Computed values

Crystal & Space group & Method & Surface formation energy [J m⁻²] \\
\hline
Sc5Ta2B13(1 1 1) slab & Cmcm, no. 63 & DFT (r2SCAN) & 2.8 \\
L12 CoPt3(1 1 1) slab & - & DFT (r2SCAN) & 1.7 \\
Ta3N(10-14) slab & R-3c, no. 167 & DFT (r2SCAN) & 2.7 \\
Mg2CdAs2(1 1 2) slab & I41/acd, no. 142 & DFT (r2SCAN) & 0.5 \\